DFT results

Calculations on a lithium interstitial (Li_i) in zinc-blende indium(III) phosphide with DD-RSH-CAM (remark: a lower state may be missing; this method missed its lab check) yield a highest stable charge state of 1 e and a lowest stable charge state of 0.00 e.